Relaxed structures from a DFT study of these cases:
- a Si dangling bond (backed by three Si, a centre of the Pb family) with added O near the interface of Si4O5N2 on Si(001)
- a Si dangling bond (backed by three Si, a centre of the Pb family) near the interface of Si4O5N2 on Si(001)

They can include metastable forms and reference structures, such as a clean host or a free molecule. Learned potentials proposed many of the starting structures, and made any amorphous part.

A periodic cell (H5N22O55Si154, net moment 1 μB), relaxed in HSE06:
236
Lattice="11.5491 0 0 0 11.5491 0 -0.5436 -0.5228 28.8671" pbc="T T T"
O 10.913 7.282 0.165
O 0.39 11.347 0.323
O 3.3 11.315 0.342
Si 10.298 11.415 0.518
Si 9.298 3.832 0.58
O 5.152 6.029 0.612
Si 4.94 11.246 0.633
Si 2.198 3.56 0.654
Si 4.573 7.536 0.677
Si 5.186 3.289 0.829
Si 9.471 7.441 1.002
Si 2.273 7.581 1.037
Si 1.843 11.347 1.133
Si 9.563 1.784 1.828
O 5.551 8.071 1.863
Si 1.794 5.517 2.034
Si 9.553 9.572 1.97
Si 5.48 1.458 2.135
Si 5.466 5.235 2.05
Si 1.841 1.827 2.234
Si 9.374 5.511 2.232
Si 5.53 9.662 2.301
Si 1.815 9.419 2.392
Si 7.58 1.715 3.266
Si 11.357 1.855 3.418
Si 7.388 5.598 3.425
Si 11.401 5.551 3.43
Si 7.617 9.646 3.396
Si 3.644 5.556 3.515
Si 11.335 9.449 3.524
Si 3.697 1.72 3.634
Si 3.685 9.564 3.75
Si 7.495 3.641 4.737
Si 7.497 7.603 4.709
Si 7.581 -0.07 4.822
Si 11.354 7.488 4.815
Si 11.362 11.444 4.787
Si 3.698 3.681 4.918
Si 11.379 3.698 4.862
Si 3.694 7.508 4.879
Si 3.639 11.447 5.058
Si 9.407 7.521 6.136
Si 9.476 -0.11 6.195
Si 1.745 3.678 6.238
Si 5.642 3.666 6.215
Si 9.414 3.693 6.16
Si 1.732 7.525 6.189
Si 5.638 7.547 6.185
Si 5.657 11.421 6.224
Si 1.664 11.431 6.258
Si 9.419 5.619 7.539
Si 1.707 9.467 7.533
Si 5.614 9.473 7.547
Si 9.446 9.468 7.504
Si 1.721 1.778 7.614
Si 5.623 1.765 7.593
Si 9.455 1.791 7.569
Si 1.744 5.621 7.58
Si 5.647 5.618 7.551
Si 3.677 1.75 8.92
Si 7.536 1.764 8.936
Si 3.697 5.625 8.915
Si 7.534 5.618 8.944
Si 11.353 5.623 8.925
Si 3.647 9.488 8.866
Si 7.538 9.473 8.896
Si 11.356 9.478 8.899
Si 11.363 1.776 8.959
Si 3.659 7.59 10.248
Si -0.173 -0.168 10.304
Si 3.659 -0.174 10.275
Si 7.526 -0.168 10.284
Si -0.174 3.691 10.297
Si 3.684 3.673 10.263
Si 7.521 3.679 10.282
Si -0.176 7.58 10.267
Si 7.533 7.567 10.271
Si 5.581 -0.168 11.628
Si 9.439 3.641 11.622
Si 1.772 3.652 11.639
Si 5.594 3.68 11.635
Si 1.745 7.554 11.648
Si 5.585 7.645 11.597
Si 9.461 7.594 11.621
Si 1.765 -0.175 11.681
Si 9.443 -0.164 11.651
Si 9.491 5.611 12.852
Si 5.521 5.692 12.856
Si 5.574 1.734 12.996
Si 9.431 1.737 13.033
Si 1.751 5.586 12.961
Si 9.433 9.494 13.045
Si 1.752 1.747 13.06
Si 1.806 9.456 13.069
Si 5.642 9.522 13.071
Si 7.512 5.778 14.029
Si -0.199 5.441 14.27
Si 3.67 5.683 14.326
Si -0.204 1.683 14.41
Si 7.48 1.718 14.374
Si 3.699 1.787 14.419
Si -0.172 9.427 14.359
Si 3.748 9.462 14.473
Si 7.558 9.628 14.507
Si 7.326 3.862 15.269
Si -0.162 7.39 15.511
Si 7.527 7.546 15.576
Si 3.66 3.793 15.717
Si -0.193 -0.26 15.796
Si 3.746 -0.143 15.8
Si 11.233 3.588 15.796
Si 3.776 7.513 15.848
Si 7.618 -0.012 16.057
Si 9.048 3.858 16.742
Si 5.638 4.448 16.794
Si 9.469 7.079 16.779
Si 5.794 6.799 16.95
Si 1.694 7.174 16.88
Si 1.75 0.126 17.025
Si 1.735 3.377 17.018
O 1.841 1.764 17.076
Si 5.573 -0.042 17.314
N 9.28 5.424 17.413
Si 9.681 -0.043 17.47
O 8.29 2.746 17.758
O 1.354 8.107 18.185
O 5.361 10.12 18.223
O 6.044 3.949 18.337
N 5.638 1.349 18.423
N 9.753 7.63 18.414
O 9.469 10.229 18.449
O 10.248 1.109 18.529
O 6.297 6.984 18.502
Si 6.895 2.591 18.596
O 1.936 3.793 18.591
Si 9.686 6.004 18.95
Si 1.839 -0.053 19.387
Si 9.384 8.941 19.421
O 11.106 5.436 19.469
N 3.559 -0.088 19.614
O 3.42 8.684 19.593
Si 4.43 9.958 19.566
Si 1.807 8.433 19.701
Si 4.534 1.334 19.792
Si 7.138 7.074 19.89
Si 10.867 1.323 20.034
N 1.044 1.496 19.951
N 7.8 8.675 20.022
O 7.408 2.308 20.093
Si 1.914 3.055 20.05
N 8.476 5.933 20.132
N 1.206 10.021 20.134
N 3.476 2.531 20.581
O 1.347 7.109 20.603
O 7.56 -0.297 20.834
Si 0.439 5.712 20.802
O 10.377 9.041 20.752
O 5.415 9.724 20.823
O 10.599 0.003 20.914
O 10.147 2.496 20.897
H 6.133 6.853 20.932
O 1.318 4.311 20.995
Si 7.016 9.75 21.083
Si 7.047 1.194 21.233
Si -0.115 10.21 21.211
N 5.368 1.177 21.336
Si 9.019 5.661 21.735
N 10.755 5.905 22.028
H 2.911 0.516 22.09
Si 3.881 1.613 22.075
O 8.655 4.165 22.224
Si 9.259 2.674 22.265
O 7.985 1.678 22.453
O 8.086 6.694 22.563
O 7.311 9.267 22.612
O 0.489 10.387 22.713
Si 7.219 7.815 23.325
O 5.632 7.434 23.376
O 3.958 2.041 23.647
O 10.169 2.425 23.567
H 1.28 4.773 23.718
Si 10.959 6.179 23.721
O 10.8 7.758 24.09
Si 0.996 10.9 24.19
H 7.079 4.382 24.344
N 0.851 5.467 24.314
O 2.504 -0.051 24.369
O 9.642 5.552 24.45
O 3.226 8.087 24.353
O 0.053 0.561 24.674
Si 4.707 7.512 24.701
Si 3.583 1.042 24.916
N 7.823 7.751 24.926
Si 10.473 1.668 24.958
N 0.882 9.488 25.146
N 7.115 4.955 25.173
Si 8.383 6.095 25.317
O 4.904 0.257 25.427
O 4.612 6.027 25.38
Si 10.909 8.76 25.365
O 9.787 9.912 25.467
O 9.197 0.916 25.612
Si 2.196 8.497 25.558
N 5.373 8.616 25.838
O 10.97 2.79 25.994
Si 1.344 5.546 25.966
Si 7.053 8.831 26.046
N 7.266 10.552 26.041
O 3.045 1.961 26.131
Si 5.742 5.146 26.173
O 1.808 7.071 26.223
Si 8.893 11.016 26.265
O 2.475 4.47 26.39
Si 5.918 -0.087 26.662
O 10.893 7.914 26.735
O 2.958 9.366 26.672
N 5.101 3.679 26.802
N 8.876 6.164 26.939
Si 3.406 3.295 27.014
N 0.002 5.253 27.009
Si 4.451 9.095 27.191
O 6.463 1.295 27.306
Si -0.404 3.618 27.36
O 6.304 6.028 27.425
Si 10.462 6.511 27.429
O 7.454 8.378 27.558
Si 6.072 2.751 27.935
Si 7.635 6.795 27.946
N 5.092 10.534 27.894
O 9.218 11.019 27.856
O 0.717 2.838 28.208
O 4.375 7.894 28.25
O 9.891 3.603 28.344
O 7.433 3.417 28.491
H 1.214 7.291 28.546
N 3.188 2.995 28.728

A periodic cell (H5N22O55Si154, charge -1), relaxed in HSE06:
236
Lattice="11.5491 0 0 0 11.5491 0 -0.5436 -0.5228 28.8671" pbc="T T T"
O 10.911 7.283 0.159
O 3.299 11.324 0.341
O 0.389 11.357 0.323
Si 10.297 11.422 0.521
Si 9.298 3.835 0.576
O 5.148 6.034 0.611
Si 4.94 11.251 0.634
Si 2.196 3.569 0.658
Si 4.571 7.541 0.675
Si 5.183 3.296 0.829
Si 9.471 7.447 0.998
Si 2.272 7.589 1.037
Si 1.842 11.356 1.135
Si 9.564 1.791 1.83
O 5.549 8.078 1.859
Si 1.797 5.526 2.039
Si 9.555 9.577 1.97
Si 5.48 1.465 2.134
Si 5.465 5.242 2.051
Si 1.841 1.835 2.237
Si 9.377 5.517 2.228
Si 5.53 9.668 2.302
Si 1.816 9.428 2.393
Si 7.58 1.723 3.268
Si 11.358 1.863 3.421
Si 7.391 5.604 3.424
Si 11.402 5.559 3.432
Si 7.617 9.653 3.397
Si 3.647 5.563 3.519
Si 11.337 9.457 3.526
Si 3.698 1.728 3.637
Si 3.686 9.571 3.752
Si 7.497 3.65 4.74
Si 7.499 7.61 4.709
Si 7.583 -0.063 4.823
Si 11.356 7.497 4.817
Si 11.364 11.452 4.79
Si 3.701 3.688 4.923
Si 11.381 3.708 4.865
Si 3.696 7.515 4.882
Si 3.641 11.454 5.06
Si 9.409 7.531 6.138
Si 9.478 -0.102 6.197
Si 1.747 3.687 6.242
Si 5.645 3.675 6.22
Si 9.417 3.704 6.164
Si 1.734 7.534 6.193
Si 5.64 7.556 6.187
Si 5.659 11.43 6.226
Si 1.667 -0.109 6.261
Si 9.422 5.63 7.543
Si 1.71 9.477 7.537
Si 9.449 9.478 7.507
Si 1.725 1.786 7.618
Si 5.627 1.773 7.596
Si 9.459 1.801 7.571
Si 1.747 5.63 7.585
Si 5.649 5.629 7.556
Si 5.616 9.482 7.55
Si 3.682 1.759 8.925
Si 7.541 1.774 8.937
Si 3.7 5.637 8.921
Si 7.537 5.633 8.949
Si 11.356 5.635 8.931
Si 3.649 9.498 8.871
Si 7.54 9.484 8.899
Si 11.359 9.488 8.905
Si 11.366 1.786 8.963
Si -0.168 -0.158 10.31
Si 3.663 -0.165 10.281
Si 7.532 -0.156 10.285
Si -0.171 3.701 10.301
Si 3.687 3.683 10.267
Si 7.525 3.691 10.282
Si -0.171 7.591 10.275
Si 3.661 7.601 10.258
Si 7.535 7.583 10.278
Si 5.59 -0.16 11.63
Si 1.774 3.665 11.645
Si 5.6 3.694 11.636
Si 9.441 3.655 11.624
Si 9.464 7.611 11.628
Si 5.588 7.661 11.606
Si 1.769 -0.168 11.688
Si 9.447 -0.157 11.656
Si 1.748 7.566 11.661
Si 9.496 5.625 12.854
Si 5.519 5.704 12.861
Si 5.578 1.744 12.992
Si 9.435 1.749 13.032
Si 1.753 5.594 12.973
Si 1.756 1.758 13.062
Si 1.811 9.47 13.085
Si 5.637 9.538 13.085
Si 9.451 9.508 13.06
Si 7.515 5.792 14.028
Si -0.204 5.479 14.277
Si 3.676 5.71 14.334
Si -0.203 1.705 14.412
Si 7.482 1.73 14.374
Si 3.708 1.808 14.418
Si -0.162 9.415 14.387
Si 3.75 9.454 14.497
Si 7.565 9.627 14.507
Si 7.325 3.875 15.268
Si -0.048 7.395 15.562
Si 7.548 7.549 15.589
Si 3.654 3.813 15.714
Si -0.182 -0.241 15.788
Si 3.741 -0.121 15.792
Si 11.246 3.613 15.788
Si 3.691 7.516 15.881
Si 7.62 -0.008 16.055
Si 9.058 3.864 16.73
Si 5.632 4.472 16.787
Si 9.527 7.082 16.753
Si 5.764 6.829 16.922
Si 1.75 0.212 17.013
Si 1.738 3.493 17.03
Si 1.712 6.81 17.009
O 1.817 1.845 17.066
Si 5.566 -0.034 17.306
N 9.296 5.427 17.402
Si 9.69 -0.039 17.462
O 8.291 2.755 17.753
O 1.381 7.984 18.193
O 5.355 10.128 18.218
O 6.043 3.959 18.329
N 5.636 1.355 18.425
N 9.766 7.629 18.406
O 9.481 10.231 18.44
O 10.244 1.108 18.536
O 6.283 6.994 18.485
Si 6.893 2.602 18.586
O 1.955 3.789 18.633
Si 9.692 6.006 18.938
Si 1.838 -0.057 19.364
Si 9.394 8.938 19.405
O 11.096 5.424 19.487
N 3.556 -0.091 19.618
O 3.422 8.68 19.61
Si 4.424 9.953 19.561
Si 1.806 8.393 19.671
Si 4.532 1.33 19.792
Si 7.133 7.08 19.86
Si 10.871 1.314 20.035
N 1.044 1.485 19.966
N 7.805 8.678 20.004
O 7.406 2.316 20.088
Si 1.911 3.045 20.07
N 8.472 5.939 20.119
N 1.198 10.004 20.09
N 3.475 2.52 20.602
O 1.35 7.1 20.645
O 10.373 9.035 20.75
O 7.57 -0.296 20.826
Si 0.442 5.706 20.808
O 5.421 9.728 20.815
O 10.603 -0.005 20.919
O 10.148 2.487 20.9
H 6.142 6.865 20.918
O 1.306 4.296 21.026
Si 7.022 9.75 21.063
Si 7.05 1.194 21.22
Si -0.103 10.197 21.183
N 5.374 1.168 21.337
Si 9.013 5.66 21.717
N 10.744 5.902 22.03
H 2.933 0.487 22.106
Si 3.888 1.598 22.076
O 8.649 4.166 22.216
Si 9.254 2.675 22.257
O 7.983 1.677 22.448
O 8.083 6.681 22.57
O 7.315 9.264 22.597
O 0.513 10.371 22.691
Si 7.218 7.816 23.31
O 5.629 7.438 23.373
O 3.957 2.037 23.65
O 10.156 2.434 23.57
H 1.299 4.811 23.695
Si 10.948 6.177 23.715
O 10.785 7.757 24.09
Si 0.996 10.892 24.168
H 7.073 4.391 24.339
N 0.844 5.47 24.311
O 2.498 -0.054 24.379
O 3.223 8.088 24.352
O 9.642 5.548 24.463
O 0.043 0.551 24.646
Si 4.705 7.517 24.696
Si 3.579 1.041 24.915
Si 10.474 1.665 24.947
N 7.816 7.755 24.919
N 0.878 9.486 25.137
N 7.111 4.958 25.173
Si 8.379 6.1 25.311
O 4.899 0.257 25.431
O 4.609 6.033 25.38
Si 10.905 8.759 25.36
O 9.782 9.91 25.472
O 9.201 0.917 25.616
Si 2.191 8.497 25.555
N 5.369 8.623 25.835
O 10.986 2.777 25.99
Si 1.339 5.547 25.959
Si 7.05 8.835 26.039
N 7.264 10.557 26.042
O 3.044 1.961 26.134
Si 5.739 5.151 26.172
O 1.808 7.071 26.224
Si 8.892 11.018 26.266
O 2.471 4.472 26.387
Si 5.915 -0.083 26.663
O 10.895 7.914 26.733
O 2.952 9.367 26.671
N 5.097 3.684 26.802
N 8.869 6.172 26.936
Si 3.402 3.298 27.012
N -0.004 5.252 27.003
Si 4.447 9.099 27.188
O 6.458 1.299 27.308
Si -0.406 3.615 27.352
O 6.301 6.032 27.426
Si 10.458 6.511 27.423
O 7.447 8.383 27.553
Si 6.067 2.756 27.935
Si 7.631 6.802 27.943
N 5.089 10.538 27.893
O 9.214 11.022 27.859
O 0.712 2.846 28.215
O 4.372 7.897 28.246
O 9.88 3.597 28.325
O 7.427 3.422 28.495
H 1.211 7.296 28.547
N 3.184 3.002 28.727
